{"formula": "Ti on Ta's site in a stack of amorphous Ta2O5 between TiN(001) electrodes with 5.2 more O per nm²", "case": "2.6 Å from the electrode's outer plane at interface 1, at a site bonded to 1 N + 6 O, 8.6×10¹³ per cm²", "xc": "GGA-PBEsol", "remark": "one site in one model; not checked against measurements", "formation energy at the electrode's Fermi level (against hcp Ti and bcc Ta) [eV]": -0.05}